First-principles data

ScHfRhPt [F-43m] was studied in r2SCAN, where its G-modulus equals 40.5 GPa, its modulus of elasticity in tension equals 113 GPa, its ν equals 0.39, its ρ equals 12.4 g/cc, its bulk modulus under hydrostatic loading equals 170 GPa and its universal elastic anisotropy (AU) equals 0.75.
Within r2SCAN, Sr2Mg2Au [C2/c] is found to have an orbital-resolved DOS at EF for Sr 4d (eV⁻¹ per Sr atom) of 0.89 and an orbital-resolved DOS at EF for Au 5d (eV⁻¹ per Au atom) of 0.048.
Within r²SCAN+U, Sr₄MnPdO₈ [Cmmm, #65] is found to have a shortest Mn–O distance of 1.89 Å, a shortest Pd–O distance of 1.98 Å and a shortest Sr–O distance of 2.44 Å.
La₂CoCu₃As₄ [P4̄m2, #115] was studied in r2SCAN, where its average atomic basin volume of lanthanum from Bader analysis equals 21.3 Å^3, its average atomic basin volume of cobalt from Bader analysis equals 14.2 Å^3, its average atomic basin volume of copper from Bader analysis equals 13.4 Å^3 and its average atomic basin volume of arsenic from Bader analysis equals 21.1 Å^3.
Ba₆Lu₂W₃O₁₈ [R3̄m, #166] was studied in r2SCAN, where its incompressibility equals 123 GPa.
Within r2SCAN, WFeAl [I4mm, #107] is found to have a Fe-projected spin moment magnitude from a calculation with spin-orbit coupling of 1.70 Bohr magnetons.
AgGa₂O₂(AsO₄) [C2/c, #15] was studied in r2SCAN, where its shortest As–O distance equals 1.68 Å, its shortest Ga–O distance equals 1.85 Å and its shortest Ag–O distance equals 2.36 Å.
Sc₄Au₂ZnGa [R3̄m, #166] was studied in r2SCAN, where its imaginary part of the interband dielectric function at 3 eV equals 11 and its imaginary part of the interband dielectric function at 5 eV equals 7.3.